DFT results

Within PET-MAD-S 1.6 (machine-learned potential), BGe₂Mo₆ (P-31m) is found to have a K_0 of 143 GPa.

Within PET-OMat-S (machine-learned potential), AlCoIrNb (F-43m) is found to have a K_0 of 207 GPa.

Within DFT-PBEsol, AgCaNi (Imma) is found to have a K_0 of 84 GPa.

Within SevenNet-0 (machine-learned potential), GaLiSSe (I2₁2₁2₁) is found to have a K_0 of 35 GPa.

NbS₃Te₃Zr₂ (Cm) was studied in rVV10, where its K_0 equals 34 GPa.

Within DFT-PBEsol, As₂BaO₈Ti (C2/m) is found to have a K_0 of 55 GPa.

Within DFT-PBEsol, Al₃InMg₂O₈ (R-3m) is found to have a K_0 of 172 GPa.

Mg₂SeTe (R-3m) was studied in DFT-PBEsol, where its K_0 equals 57 GPa.

AgRhS₂ (R-3m) was studied in DFT-PBEsol, where its K_0 equals 104 GPa.

BaO₂Sc₂ (I4/mmm) was studied in MACE-MPA-0 (machine-learned potential), where its K_0 equals 33 GPa.

Within rVV10, Se₇TeW₄ (Cm) is found to have a K_0 of 49 GPa.

Rb4MgP2 (R-3m) was studied in DFT-PBEsol, where its K_0 equals 15 GPa.

Cu2PbTe3 (Imm2) was studied in DFT-PBEsol, where its K_0 equals 50 GPa.

LiSrBi (P63/mmc) was studied in DFT-PBEsol, where its K_0 equals 32 GPa.

Within DFT-HSE06, GeMg₂PSb₃Si (P1) is found to have a K_0 of 52 GPa.

WRh2Al (P4/mmm) was studied in DFT-PBEsol, where its K_0 equals 262 GPa.